| compound | system | theory | remark | result |
|---|---|---|---|---|
| amorphous In-Zn-O with In:Zn = 1:2 | O atom (bonded to 4 Zn; 3.49 Å from the defect) at an O vacancy holding one H (charge +1; as H on metal; the missing O was bonded to 1 In and 3 Zn; nearest metals Zn at 1.9 Å, Zn at 1.9 Å, In at 2.4 Å, Zn at 2.8 Å and In at 3.0 Å) | LAK on r2SCAN geometries | such values missed their lab check; a learned potential made the glass; includes a lasting rearrangement of the glass | ¹⁷O C_Q -1.49 MHz |
| β-Si3N4(0001) with 6.0 NH2 and 6.0 NH per nm² | etch step (*N)2(*NH)Si(OCH3) + HCl(g) → (*N)2(*NH)SiCl + CH3OH(g) (HCl replacing OCH3), 1.50 nm² cell | r2SCAN+rVV10 | this method missed its lab check on barriers; a higher saddle may lie on the way; the saddle may be that of another motion | energy of the transition state with respect to the infinitely separated reactants 1.25 eV; backward activation energy E<sub>a</sub>,b (adsorbed products as reference) 1.56 eV |